Computed values

AlGa3P2Sb2 (P3m1) by PBEsol -> incompressibility 65 GPa
Ge3S2Se (P4/mmm) by PBEsol (remark: without LO-TO splitting) -> highest optical phonon frequency at Γ 232 cm-1
monoclinic Ga2Se3 by DD-r²SCANH -> calculated band-gap energy 2.4 eV [experimental value: band gap 1.98 eV (β, 300 K, electrical)]
HgCd4Se2Te3 (R3m) by Stillinger-Weber (force field) -> lowest Γ-point phonon frequency excluding acoustic modes (imaginary reported as negative) 29.57 cm-1
Ge5SiC2 (R3m) by PET-OMat-S (machine-learned potential) (remark: without LO-TO splitting) -> highest optical phonon frequency at Γ 639 cm-1
In5PAs3Sb (Imm2) by PBEsol -> incompressibility 54 GPa
CdSrSi (P6_3/mmc) by SCAN -> DOS within ~0.2 eV of EF 0.165 states/eV per atom
Mg2Be3S4Se (Imm2) by PBEsol -> electron effective mass 0.44 mₑ